Simulation summary

Formula, Symmetry, Method, Remark, "Mixing enthalpy (reference states: Be and Hf, both in space group P63/mmc) [meV/atom]"
HfBe7, P-6m2, PBE, doubtful: it includes the strain energy of another functional's geometry, 284.4